DFT results

According to r²SCAN, rhombohedral TaNb2WC4 (R3m) (R3m ordering, 20% unlike pairs) has a computed band gap E_g of 0.0 eV.